## polar orthorhombic ZrO2 (space group Pca2₁), (001) film, +1% epitaxial strain
r²SCAN+rVV10 results
volume/cation: 34.37 Å³
d_polar, anion average, referenced to fluorite sites: 0.278 Å
in-plane film stress, averaged over the two in-plane directions (tensile > 0): 4.3 GPa